First-principles data

Fe8LaCa3As8 in P4/mmm, No. 123
functional: DFT (r2SCAN)
density: 5.80 g/cm³
energy above competing phases: 22 meV/atom
states at Fermi level: 0.19 per eV per atom

Mo7VPd4N6 in P-6m2, No. 187
functional: DFT (r2SCAN)
density: 9.82 g/cm³
energy above competing phases: 32 meV/atom
cohesive energy: 5.40 eV/atom
states at Fermi level: 0.52 per eV per atom

Mn3(AsO4)2 in P21/c
functional: r²SCAN+U
density: 4.28 g/cm³
energy above competing phases: -17 meV/atom

Ru2FrP2 in Amm2, No. 38
functional: DFT (r2SCAN)
density: 6.48 g/cm³
energy above competing phases: 54 meV/atom
states at Fermi level: 0.41 per eV per atom

Zr2N2Te in P63/mmc, No. 194
functional: hybrid DFT (HSE06)
density: 6.81 g/cm³
energy above competing phases: -58 meV/atom

Ni4GeB in Pnma
functional: DFT (r2SCAN)
density: 8.64 g/cm³
energy above competing phases: 22 meV/atom
cohesive energy: 5.04 eV/atom
states at Fermi level: 0.53 per eV per atom

CdPbBr4 in I41/a, No. 88
functional: optB86b-vdW
density: 5.61 g/cm³
energy above competing phases: 45 meV/atom

Be2Bi2SiO7 in P-421m, No. 113
functional: r²SCAN+rVV10
density: 7.01 g/cm³
energy above competing phases: 22 meV/atom
cohesive energy: 5.49 eV/atom